[PBEsol on HSE06 geometries] diamond cubic Si (space group Fd-3m), Mo on Si's site, charge -1, spin 1/2, about D2d symmetry, nucleus: Si with 4 Si at 2.35 to 2.36 Å, 3.87 Å from the atom with the most spin, mean of 8 alike (remark: the isotropic part lacks core polarization): isotropic hyperfine constant a(²⁹Si) = -3.84 MHz, anisotropic HF interaction constant b for ²⁹Si (defined by A∥ = a + 2b) = -0.85 MHz
[DD-PBE0 on HSE06 geometries] β-Si3N4, carbon interstitial defect, charge +3, spin 1/2, about Cs symmetry, nucleus: Si with 4 N at 1.70 to 1.87 Å, 2.35 Å from the atom with the most spin, mean of 2 alike (remark: the isotropic part lacks core polarization): isotropic hyperfine constant a(²⁹Si) = -28.9 MHz, anisotropic HF interaction constant b for ²⁹Si (defined by A∥ = a + 2b) = -0.80 MHz
[DD-PBE0 on HSE06 geometries] zinc-blende SiGe (space group F-43m), interstitial Ge, an ordered alloy, charge +1, spin 1/2, about Cs symmetry, nucleus: Si with 4 Ge at 2.42 to 2.44 Å, 2.84 Å from the atom with the most spin (remark: this charge is never the stable one; the isotropic part lacks core polarization): isotropic hyperfine constant a(²⁹Si) = -58.3 MHz, anisotropic HF interaction constant b for ²⁹Si (defined by A∥ = a + 2b) = 0.37 MHz
[DD-PBE0 on HSE06 geometries] α-quartz SiO2 (space group P3221), vanadium (V, which isn't a vacancy) on Si's site, charge -1, spin 1, about C2 symmetry, nucleus: Si with 4 O at 1.61 to 1.62 Å, 4.39 Å from the atom with the most spin, mean of 2 alike (remark: the isotropic part lacks core polarization): isotropic hyperfine constant a(²⁹Si) = -0.12 MHz, anisotropic HF interaction constant b for ²⁹Si (defined by A∥ = a + 2b) = -0.18 MHz
[PBEsol on HSE06 geometries] 4H-SiC (space group P63mc), vacancy of C next to a vacancy of Si, 4H polytype, charge 0, spin 1, on the hexagonal site of Si and the quasi-cubic site of C, about Cs symmetry, nucleus: Si with 4 C at 1.83 to 1.91 Å, 1.83 Å from the atom with the most spin, mean of 2 alike, the highest in isotropic coupling's size of 3 such (remark: the ground state is unsure; the isotropic part lacks core polarization): isotropic hyperfine constant a(²⁹Si) = 9.42 MHz, anisotropic HF interaction constant b for ²⁹Si (defined by A∥ = a + 2b) = -0.31 MHz